compound; space group; theory; remark; formation energy [eV/atom]; measured
η-AuSn4; Ccce; optB88-vdW; doubtful: it includes the strain energy of another functional's geometry; 0.04; AuSn4 (η, Aea2): formation enthalpy = -38.7 kJ/mol (273 K)
TiIrZn2; F-43m; optB88-vdW; doubtful: it includes the strain energy of another functional's geometry; -0.38; -
Mg3TaTi2Os6; Cmmm; PET-MAD-S 1.6 (machine-learned potential); -; -0.25; -
BaB2GeO6; R-3; r2SCAN; -; -2.57; -
Y4P3Bi; Pm-3m; PBEsol; -; -1.39; -
LaAg2Zn2; I4/mmm; LDA; doubtful: it includes the strain energy of another functional's geometry; -0.21; -
Ti3Fe3As2P; P-6; mBEEF; -; -0.76; -
Mo2Ru5; R-3m; LDA; doubtful: it includes the strain energy of another functional's geometry; 0.16; -